Calculated properties

Bi7O5F11 in #5 by DFT (r2SCAN) → highest longitudinal piezoelectric constant e 0.13 C m⁻², maximum longitudinal piezoelectric strain coefficient 3.4 pC/N, highest shear-mode piezoelectric charge coefficient 16.9 pC/N, hydrostatic d coefficient magnitude 1.4 pC/N, maximum longitudinal piezoelectric voltage coefficient 10.7 mV m/N, highest electromechanical coupling constant K² (thickness mode) 0.1 %